Relaxed structures from a DFT study of these cases:
- cleavage on the (0001) plane of Mg (P63/mmc)
- the (0001) surface of Mg (P63/mmc); cut between atomic planes 2.57 Å apart

They can include metastable forms, forms that only their symmetry keeps from distorting, and reference structures, such as a clean host or a free molecule. Many lattices were held, and may come from another functional. Learned potentials proposed many of the starting structures, and made any amorphous part.

The crystal (Mg), relaxed in r2SCAN with the lattice free:
{"group": "P6_3/mmc", "cell": {"a": 3.173, "c": 5.145}, "sites": [["Mg", "2c", "1/3", "2/3", 0.25]]}

A slab (6 Mg atoms), relaxed in r2SCAN with the first 2 atoms held:
6
Lattice="3.1731 0 0 1.5865 2.748 0 0 0 25.4" pbc="T T F"
Mg 3.173 1.834 11.395
Mg 1.587 0.919 13.967
Mg 3.177 1.839 6.217
Mg 1.575 0.923 8.819
Mg 3.162 1.83 16.543
Mg 1.591 0.914 19.144

The crystal (Mg), relaxed in PBEsol with the lattice free:
{"group": "P6_3/mmc", "cell": {"a": 3.174, "c": 5.155}, "sites": [["Mg", "2c", "1/3", "2/3", 0.25]]}

The crystal (Mg), relaxed in RPBE with the lattice free:
{"group": "P6_3/mmc", "cell": {"a": 3.224, "c": 5.239}, "sites": [["Mg", "2c", "1/3", "2/3", 0.25]]}
